Calculated properties

compound  space group  system  method  remark  result
monoclinic Al1 B7 N8  Cm  P = 2 GPa  PET-OMat-S+D3(BJ) (machine-learned potential)  -  volume 8.5 Å³/atom
Sr2Br3I  P-6m2  +0.75% biaxial strain in the (10-10) plane  HSE06@PBE  -  computed smallest direct gap 4.110 eV
Ga3Al2InSb6  Cm  +0.8% uniaxial strain along [100]  DFT-PBEsol  -  density of states within about 0.4 eV of the Fermi level 0.402 states/eV per atom
orthorhombic Re1 S8 V2 W1  Pmm2  lattice parameters set to WMo₂ReS₈ values  r²SCAN+D3(BJ)  -  density of states within about 0.4 eV of the Fermi level 0.260 states/eV per atom
orthorhombic Si2 Ta1 Ti1  Cmmm  -  MACE-MPA-0 (machine-learned potential)  without LO-TO splitting  top optical phonon 355 cm-1
monoclinic O10 Ta3 V1  Pm  -  DFT-PBEsol  doubtful  mean electron mass 2.93 m_e
trigonal As1 Cu1 I1 Lu1  P3m1  -  DFT-PBEsol  -  energy of formation -0.55 eV/atom
rhombohedral Cd1 O3 Sn1  R3m  -  DFT (LDA)  doubtful: it includes the strain energy of another functional's geometry  energy of formation -1.57 eV/atom
monoclinic Co1 Ge1 Ni3 Si3  Pm  -  MACE-MPA-0 (machine-learned potential)  -  bulk modulus 164 GPa
tetragonal Ba1 Hf1 O6 Sn1 Sr1  I4̄  -  DFT-PBEsol  -  computed band gap 4.01 eV
orthorhombic Al2 As2 Ga1 P1  Imm2  -  PBE+D4  -  hole mass (harmonic mean over directions) 0.216 m_e
cubic Ag1 Al1 Cu2  F4̄3m  P = 6 GPa  MS2  -  density of states within about 0.2 eV of the Fermi level 0.256 states/eV per atom; mean Fermi velocity 12.57 10⁵ m/s
rock-salt AgBr  Fm-3m  +1% biaxial strain in the (111) plane  DFT (r2SCAN)  -  energy relative to the unstrained cell 0.483 meV/atom; mean in-plane stress, positive in tension 0.344 GPa
elpasolite Cs₂LiYCl₆  Fm3̄m  -1% equibiaxial strain in (110)  MACE-MPA-0 (machine-learned potential)  -  energy relative to the unstrained cell 0.657 meV/atom; mean in-plane stress, positive in tension -0.350 GPa
monoclinic Ge1 N4 Si1 Zn2  Pc  -1% equibiaxial strain in (001)  mBJ  -  mean electron mass 0.31 m_e
tetragonal Mg1 O2 Zn1  P4/mmm  -  rigid-ion Morse (force field)  -  volume 9.3 Å³/atom